Simulation summary

Task: estimate the r²SCAN+rVV10 result for Cu2TcCl6 (space group #148).
Answer: quadrupole coupling size (Tc) 1.54 MHz, highest NQR line (Tc) 0.248 MHz, field gradient Vzz (Cl) 12.9 ×10²¹ V/m², field gradient's asymmetry (Cl) 0.73, quadrupole coupling size (Cl) 25.6 MHz and highest NQR line (Cl) 13.9 MHz

Task: estimate the r²SCAN+rVV10 result for K2Cu2NpTe4 (space group #12).
Answer: quadrupole coupling size (Cu) 6.23 MHz and highest NQR line (Cu) 3.42 MHz

Task: estimate the r²SCAN result for LaAlGe (lanthanum aluminum germanide) (space group #109).
Answer: quadrupole coupling size (Al) 3.09 MHz, highest NQR line (Al) 0.895 MHz, field gradient Vzz (Ge) -4.11 ×10²¹ V/m², field gradient's asymmetry (Ge) 0.68, quadrupole coupling size (Ge) 19.5 MHz and highest NQR line (Ge) 3.12 MHz

Q: What does r²SCAN give for monoclinic potassium chlorate?
A: The quadrupole coupling size (Cl) is 55.5 MHz and the highest NQR line (Cl) is 27.7 MHz.

Q: What does r²SCAN+rVV10 give for AuInZrTe3 (space group P21/m)?
A: The quadrupole coupling size (Zr) is 16.0 MHz and the highest NQR line (Zr) is 4.78 MHz.

Q: What does r²SCAN give for Ta2Pt9Al (space group #123)?
A: The quadrupole coupling size (Al) is 1.11 MHz and the highest NQR line (Al) is 0.332 MHz.

Q: What does r²SCAN+rVV10 give for C13H10ClNO3S (space group P-1)?
A: The quadrupole coupling size (S) is 10.2 MHz, the highest NQR line (S) is 5.17 MHz, the field gradient Vzz (Cl) is 34.7 ×10²¹ V/m², the field gradient's asymmetry (Cl) is 0.11, the quadrupole coupling size (Cl) is 68.6 MHz and the highest NQR line (Cl) is 34.4 MHz.

Task: estimate the r²SCAN result for SrZnOTe (space group Cmc21).
Answer: quadrupole coupling size (Zn) 23.7 MHz, highest NQR line (Zn) 7.08 MHz, field gradient Vzz (O) 8.12 ×10²¹ V/m², field gradient's asymmetry (O) 0.40, quadrupole coupling size (O) 5.03 MHz and highest NQR line (O) 1.46 MHz

Task: estimate the r²SCAN+rVV10 result for InNbTe2 (space group #187).
Answer: quadrupole coupling size (Nb) 42.6 MHz, highest NQR line (Nb) 7.09 MHz, field gradient Vzz (Te) -1.54 ×10²¹ V/m² and field gradient's asymmetry (Te) 0.00

Task: estimate the r²SCAN result for ZrTi2Ga5 (space group #139).
Answer: quadrupole coupling size (Ti) 17.7 MHz and highest NQR line (Ti) 3.79 MHz

Q: What does r²SCAN give for La2CoAgN (space group #123)?
A: The quadrupole coupling size (N) is 0.035 MHz and the highest NQR line (N) is 0.028 MHz.

Task: estimate the r²SCAN+rVV10 result for Cs2CaThS4 (space group #10).
Answer: quadrupole coupling size (Th) 1590 MHz and highest NQR line (Th) 442 MHz

Task: estimate the r²SCAN result for Mg2AuAl (space group #194).
Answer: quadrupole coupling size (Al) 16.5 MHz and highest NQR line (Al) 4.94 MHz

Task: estimate the r²SCAN result for VPdAsO (space group #129).
Answer: quadrupole coupling size (As) 77.2 MHz, highest NQR line (As) 38.6 MHz, field gradient Vzz (O) -0.42 ×10²¹ V/m², field gradient's asymmetry (O) 0.00, quadrupole coupling size (O) 0.259 MHz and highest NQR line (O) 0.078 MHz

Q: What does r²SCAN give for Ge2ON2 (space group #44)?
A: The quadrupole coupling size (O) is 7.45 MHz, the highest NQR line (O) is 2.15 MHz, the field gradient Vzz (N) is -7.95 ×10²¹ V/m², the field gradient's asymmetry (N) is 0.08, the quadrupole coupling size (N) is 3.93 MHz and the highest NQR line (N) is 3.02 MHz.

Task: estimate the r²SCAN result for MgHfRh2Ga2 (space group #164).
Answer: quadrupole coupling size (Ga) 51.9 MHz and highest NQR line (Ga) 26.0 MHz